At the r2SCAN meta-GGA level, iron incorporated on the ruthenium sublattice in Mg<sub>2</sub>RuPt<sub>9</sub> (P4/mmm) (substituted fraction x = 1/4) (remark: doubtful: the cells may be in different spin or electronic states, so their differences needn't come from the stated change) shows a change in volume per atom of 0.003 %.

At the r2SCAN meta-GGA level, germanium incorporated on the aluminum sublattice (site 1 of 3) in InAl<sub>5</sub> (P4/mmm) (substituted fraction x = 1/20) shows a change in volume per atom of 0.322 %.

At the r2SCAN meta-GGA level, cobalt incorporated on the platinum sublattice in HfPtNi<sub>4</sub> (F-43m) (substituted fraction x = 1/4) (remark: doubtful: the cells may be in different spin or electronic states, so their differences needn't come from the stated change) shows a change in volume per atom of -0.271 %.

According to r2SCAN meta-GGA, Ga substituting for Au in Ba4SrAu (P21/m) (1 in 4) (remark: doubtful: the cells may be in different spin or electronic states, so their differences needn't come from the stated change) has a change in volume per atom of 0.236 %.

According to r2SCAN meta-GGA, phosphorus incorporated on the oxygen sublattice in Li<sub>2</sub>O (Fm-3m) (substituted fraction x = 1/16) (remark: doubtful) has a change in volume per atom of 6.514 %.

According to r2SCAN meta-GGA, silver incorporated on the palladium sublattice in SrPdBi<sub>2</sub>O<sub>6</sub> (R3) (substituted fraction x = 1/4) (remark: doubtful: the cells may differ in a second way, such as a distortion that only some of them made, so their differences needn't come from the stated change) has a change in volume per atom of 2.586 %.

According to DFT (PBEsol), bromine incorporated on the fluorine sublattice (3-fold site) in β-BaZrF<sub>6</sub> (substituted fraction x = 1/24) has a change in volume per atom of 5.118 %.

At the DFT (PBEsol) level, lutetium incorporated on the hafnium sublattice in ordered Hf<sub>0.5</sub>Ti<sub>0.5</sub>F<sub>3</sub> (Fm-3m) (substituted fraction x = 1/4) (remark: doubtful) shows a change in volume per atom of 0.562 %.

At the r2SCAN meta-GGA level, indium incorporated on the mercury sublattice in HgGeF<sub>6</sub> (R-3) (substituted fraction x = 1/4) (remark: doubtful) shows a change in volume per atom of 1.023 %.

According to r2SCAN meta-GGA, germanium incorporated on the aluminum sublattice (site 1 of 4) in Mg<sub>3</sub>LaAl<sub>8</sub> (P3m1) (Ge doping level: 12.5%) has a change in volume per atom of -0.009 %.

At the DFT (PBEsol) level, hafnium incorporated on the barium sublattice in BaAuZn<sub>2</sub>Ga (I4mm) (substituted fraction x = 1/5) shows a change in volume per atom of -6.086 %.

According to r2SCAN meta-GGA, sulfur incorporated on the fluorine sublattice in LaInF<sub>6</sub> (Fm-3m) (substituted fraction x = 1/24) (remark: doubtful: the cells may differ in a second way, such as a distortion that only some of them made, so their differences needn't come from the stated change) has a change in volume per atom of -6.034 %.

According to r2SCAN meta-GGA, cobalt incorporated on the titanium sublattice in cubic SrTiO<sub>3</sub> (substituted fraction x = 1/8) (remark: doubtful) has a change in volume per atom of -0.361 %.

According to r2SCAN meta-GGA, tin incorporated on the arsenic sublattice (next to 1 Al and 3 Ga) in Ga<sub>5</sub>AlN<sub>3</sub>As<sub>3</sub> (P31m) (substituted fraction x = 1/9) has a change in volume per atom of 1.113 %.

According to r2SCAN meta-GGA, Mn substituting for Ti in Ti2TaSn (P42/mmc) (1 in 16) (remark: doubtful: the cells may be in different spin or electronic states, so their differences needn't come from the stated change) has a change in volume per atom of 0.102 %.

According to DFT (PBEsol), Ga substituting for In (next to 3 Bi, 6 In and 3 Sn) in In3SnBi (C2/m) (1 in 18) has a change in volume per atom of -1.176 %.

According to HSE06 hybrid DFT, germanium incorporated on the nitrogen sublattice (3-fold site) in Si<sub>2</sub>CN<sub>4</sub> (Pc) (substituted fraction x = 1/16) (remark: doubtful: two programs disagree under PBEsol) has a change in volume per atom of 4.742 %.

According to r2SCAN meta-GGA, substitutional rhenium (site 2 of 2) in 4H-Ge (substituted fraction x = 1/32) (remark: doubtful: two programs disagree under PBEsol) has a change in volume per atom of 0.107 %.

At the r2SCAN meta-GGA level, lead incorporated on the gallium sublattice (site 2 of 2) in Ag<sub>12</sub>Ga<sub>3</sub>Sn (P4/mmm) (substituted fraction x = 1/6) shows a change in volume per atom of 2.487 %.

At the r2SCAN meta-GGA level, Fe substituting for Ni (site 3 of 3) in Pt6Ni5Si (C2/m) (1 in 15) (remark: doubtful: the run may have ended in a false, metastable or unconverged electronic or spin state) shows a change in volume per atom of 0.877 %.

At the r2SCAN meta-GGA level, molybdenum incorporated on the vanadium sublattice (site 2 of 3) in V<sub>5</sub>S<sub>8</sub> (C2/m) (substituted fraction x = 1/10) (remark: doubtful: the cells may be in different spin or electronic states, so their differences needn't come from the stated change) shows a change in volume per atom of 1.570 %.

At the r2SCAN meta-GGA level, B substituting for N (next to 3 Hf and 3 Zr) in Hf2Zr2VN5 (R-3m) (1 in 20) (remark: doubtful) shows a change in volume per atom of 2.556 %.

At the r2SCAN meta-GGA level, N substituting for S in TiNb3S6 (P6322) (1 in 24) (remark: doubtful: the cells may be in different spin or electronic states, so their differences needn't come from the stated change) shows a change in volume per atom of -1.571 %.

At the r2SCAN meta-GGA level, oxygen incorporated on the fluorine sublattice (next to 1 Sc) in ScAg<sub>2</sub>CoF<sub>7</sub> (Imma) (substituted fraction x = 1/28) (remark: not the ground state; doubtful: the cells may be in different spin or electronic states, so their differences needn't come from the stated change) shows a change in volume per atom of -0.698 %.